First-principles data

TASK predicts that a Zn vacancy with added H near the interface of amorphous Al2O3 on ZnO(11-20) (2.3 Å into the ZnO from interface 1) (remark: one site in one model; one charge is only metastable; the same calculation in HSE06 missed its lab check) has a thermodynamic charge-state transition energy (+2/+1) from the valence band top of ZnO of -0.43 eV and a thermodynamic charge-state transition energy (+1/0) from the valence band top of ZnO of -0.22 eV.